When polar orthorhombic (Pca21) Hf0.5Zr0.5O2 with Pr on 18.8% of the cation sites and compensating vacancies on 4.69% of the O sites (stress-free, one quasi-random Hf13Zr13Pr6O61 cell, uniform polarization reversal through the tetragonal structure) is calculated with HSE06 on r2SCAN+rVV10 geometries (remark: not checked against measurements; the polar phase is strongly distorted; the tetragonal structure is distorted; the reversed state isn't stable), the energy barrier to attain the tetragonal phase is 7.8 meV per formula unit.